First-principles data

We ran PET-OMat-S (machine-learned potential) on a (001) slab of iron boride (FeB) (Cmcm, orthorhombic) (8.8 Å thick) and found that its γ$_{surf}$ is 3.0 J/m^2.